* Ru(Me-amd)2(CO)₂/N₂H₄ thermal ALD process for Ru on Ru(101̄5), doses: 10 Pa for 2 s then 100 Pa for 10 s, with 5 s purges, Me-amd: N,N'-dimethylacetamidinate: a mean-field microkinetic model on optB88-vdW//rev-vdW-DF2 (worse than guessing on published processes) (remark: this model missed its lab check; every site acts as a step edge in the model; the precursor already loosens a ligand as it lands; the model has no sink for the precursor's carbon, so any that stays limits growth; self-limited growth; growth that counts as self-limited may still rise with the dose) net Ru GPC at 300 °C 2.8 atoms/nm², net Ru GPC at 400 °C 3.6 atoms/nm²